DFT results

Task: estimate the HSE06 on r2SCAN geometries result for an O atom (bonded to 2 In and 1 Ga; 2.80 Å from the defect) at interstitial H (charge -1; as H on metal; nearest metals In at 1.9 Å, In at 2.1 Å, Ga at 3.1 Å, Zn at 3.3 Å and Zn at 3.5 Å) in underdense amorphous InGaZnO4 of density 5.24 g/cm³ (remark: such values missed their lab check; a learned potential made the glass; usually not the lowest form at this charge).
Answer: ¹⁷O quadrupole coupling C_Q (eQV_zz/h) 5.55 MHz

Q: What does r²SCAN give for an O atom (bonded to 2 In and 2 Zn; 3.59 Å from the defect) at interstitial H (charge -1; as a hydroxyl; nearest metals Zn at 2.6 Å, In at 2.7 Å, In at 2.7 Å, In at 2.8 Å and Zn at 3.0 Å) in amorphous oxide with a metal composition of In:Ga:Zn = 2:1:2 (remark: such values missed their lab check; a learned potential made the glass; metals trap two of the electrons, and in HSE06 such forms are almost never as stable as charge +1; includes a lasting rearrangement of the glass)?
A: The ¹⁷O quadrupole coupling C_Q (eQV_zz/h) is -2.29 MHz and the electric field gradient asymmetry parameter is 0.66.

Q: What does HSE06 on r2SCAN geometries give for an O atom (bonded to 1 Ga and 2 Zn; 2.71 Å from the defect) at an O vacancy (charge +2; the missing O was bonded to 2 Ga and 1 Zn; nearest metals Ga at 1.9 Å, Ga at 2.0 Å, Zn at 2.2 Å, Zn at 3.1 Å and Ga at 3.2 Å) in amorphous gallium-zinc oxide (1:1 Ga:Zn) (remark: such values missed their lab check; a learned potential made the glass)?
A: The ¹⁷O quadrupole coupling C_Q (eQV_zz/h) is 4.98 MHz.

Q: What does HSE06 on r2SCAN geometries give for an O atom (bonded to 3 In and 1 Zn; 4.00 Å from the defect) at interstitial H (charge +1; as a hydroxyl; nearest metals Zn at 2.4 Å, Ga at 2.5 Å, In at 2.6 Å, In at 2.7 Å and In at 2.7 Å) in amorphous oxide with a metal composition of In:Ga:Zn = 2:1:1 (remark: such values missed their lab check; a learned potential made the glass)?
A: The ¹⁷O quadrupole coupling C_Q (eQV_zz/h) is 2.09 MHz.

Task: estimate the HSE06 on r2SCAN geometries result for an O atom (bonded to 1 In and 3 Zn; 3.05 Å from the defect) at an O vacancy holding one H (charge -1; as H on metal; the missing O was bonded to 1 In, 1 Ga and 2 Zn; nearest metals Ga at 1.7 Å, Zn at 2.1 Å, In at 2.5 Å, Zn at 2.9 Å and Zn at 3.5 Å) in amorphous oxide with a metal composition of In:Ga:Zn = 4:2:3 (remark: such values missed their lab check; a learned potential made the glass; it may ionize in a larger cell; metals trap two of the electrons, and in HSE06 such forms are almost never as stable as charge +1).
Answer: ¹⁷O quadrupole coupling C_Q (eQV_zz/h) 1.91 MHz